garnet-type Sc₂Sr₃Ge₃O₁₂ by DFT-r2SCAN -> shortest Ge–O bond length 1.77 angstrom, shortest Sc–O bond length 2.12 angstrom, shortest Sr–O bond length 2.51 angstrom
RbNa4I5 in C2/m by r2SCAN+rVV10 -> shortest Na–I bond length 3.16 angstrom, shortest Rb–I bond length 3.49 angstrom
CaPuTiO6 in P-31c by DFT-r2SCAN -> shortest Ti–O bond length 1.97 angstrom, shortest Pu–O bond length 2.06 angstrom, shortest Ca–O bond length 2.40 angstrom
Pd4Ge3Si in Pm by DFT-r2SCAN -> shortest Pd–Si bond length 2.42 angstrom, shortest Pd–Ge bond length 2.49 angstrom
Zn₅Ni₆Mn in Cmmm, orthorhombic by DFT-r2SCAN -> shortest Ni–Zn bond length 2.48 angstrom, shortest Mn–Ni bond length 2.50 angstrom
AgYTeSe in P2₁, monoclinic by r2SCAN+rVV10 -> shortest Ag–Se bond length 2.76 angstrom, shortest Ag–Te bond length 2.81 angstrom, shortest Y–Se bond length 2.83 angstrom
Co(C₄H₆N₈)(N₃)₂ in P1̄, triclinic by r2SCAN+rVV10 -> shortest C–H bond length 1.08 angstrom, minimum N–N interatomic distance 1.17 angstrom, shortest C–N bond length 1.32 angstrom, shortest Co–N bond length 2.09 angstrom
CoZr₄N₂ in Cmcm, orthorhombic by DFT-r2SCAN -> shortest Zr–N bond length 2.27 angstrom, shortest Zr–Co bond length 2.55 angstrom
Sc₂Ca₂Si₂O in I4/mmm, tetragonal by DFT-r2SCAN -> shortest Sc–O bond length 2.15 angstrom, shortest Ca–O bond length 2.65 angstrom, shortest Sc–Si bond length 2.88 angstrom
Ca2MgAu3Al4 in P-4m2 by DFT-r2SCAN -> shortest Au–Al bond length 2.51 angstrom, shortest Mg–Al bond length 2.71 angstrom, shortest Ca–Al bond length 3.26 angstrom
Mg14TiVO16 in P4/mmm by r2SCAN+U -> shortest Mg–O bond length 2.05 angstrom, shortest Ti–O bond length 2.12 angstrom, shortest V–O bond length 2.12 angstrom
Sc2AuIn in Fm-3m by DFT-r2SCAN -> shortest Sc–Au bond length 3.01 angstrom, shortest Sc–In bond length 3.01 angstrom
HfPd2Au4 in C2/m by DFT-r2SCAN -> minimum Au–Au interatomic distance 2.82 angstrom, shortest Hf–Pd bond length 2.82 angstrom, shortest Pd–Au bond length 2.84 angstrom
Sm₂LaNa₃Se₆ in C2/m, monoclinic by r2SCAN+rVV10 -> shortest Sm–Se bond length 2.92 angstrom, shortest La–Se bond length 2.99 angstrom, shortest Na–Se bond length 2.99 angstrom
CrK₂CsO₄ in I4̄2m, tetragonal by r2SCAN+U -> shortest Cr–O bond length 1.71 angstrom, shortest K–O bond length 2.61 angstrom, shortest Cs–O bond length 3.22 angstrom
Mn3Fe5 in Cmmm by DFT-r2SCAN -> minimum Mn–Mn interatomic distance 2.48 angstrom, minimum Fe–Fe interatomic distance 2.49 angstrom
MoHf₃ in Immm, orthorhombic by DFT-r2SCAN -> shortest Hf–Mo bond length 2.74 angstrom
AlPt₆Fe₅ in Cmmm, orthorhombic by DFT-r2SCAN -> minimum Fe–Fe interatomic distance 2.61 angstrom, shortest Pt–Al bond length 2.61 angstrom, shortest Fe–Pt bond length 2.62 angstrom
Co₃Ca₂O₈ in P6₃mc, hexagonal by r2SCAN+U -> shortest Co–O bond length 1.83 angstrom, shortest Ca–O bond length 2.13 angstrom
V3InSb5 in P6/mmm by r2SCAN+rVV10 -> shortest V–Sb bond length 2.71 angstrom, minimum V–V interatomic distance 2.71 angstrom, shortest In–Sb bond length 3.70 angstrom
Bi₂Sn₂Po₅ in P3̄m1, trigonal by r2SCAN+rVV10 -> shortest Bi–Po bond length 3.15 angstrom, shortest Sn–Po bond length 3.22 angstrom
Th₂RbSe₆ in Immm, orthorhombic by r2SCAN+rVV10 -> minimum Se–Se interatomic distance 2.73 angstrom, shortest Th–Se bond length 2.97 angstrom, shortest Rb–Se bond length 3.49 angstrom
Sn₄AuAg₂ in C2/m, monoclinic by DFT-r2SCAN -> shortest Au–Sn bond length 2.80 angstrom, minimum Ag–Ag interatomic distance 2.85 angstrom
PtY₂Ge₂ in C2/m, monoclinic by DFT-r2SCAN -> shortest Pt–Ge bond length 2.52 angstrom, shortest Y–Pt bond length 2.99 angstrom, shortest Y–Ge bond length 3.01 angstrom